Q: What does r²SCAN+rVV10 give for the (1 1 0) surface of BaSrZrNbO₆ in F4̄3m?
A: The surface energy σ is 1.55 J/m^2.

Q: What does r²SCAN+rVV10 give for the (0001) surface of thallium neodymium sulfide (TlNdS₂) in R3̄m (remark: may be polar)?
A: The surface energy σ is 0.89 J/m^2.

Q: What does r²SCAN+rVV10 give for the (310) surface of Zr3NbO in Pm-3m?
A: The surface energy σ is 2.15 J/m^2.

Q: What does r²SCAN give for the (310) surface of Ta2Si in I4/mcm?
A: The surface energy σ is 3.08 J/m^2.

Q: What does r²SCAN+rVV10 give for the (1 0 4̄) surface of realgar (tetraarsenic tetrasulfide) in P2₁/c?
A: The surface energy σ is 0.19 J/m^2.

Q: What does r²SCAN give for the (0 0 1) surface of dihafnium silicide in I4/mcm?
A: The surface energy σ is 2.38 J/m^2.

Q: What does r²SCAN give for the (2 2 1) surface of Nb-Ir-Au compound Nb₆IrAu in Pm3̄?
A: The surface energy σ is 2.63 J/m^2.

Task: estimate the r²SCAN result for the (11-21) surface of Zr2O in P-31m.
Answer: surface energy σ 1.71 J/m^2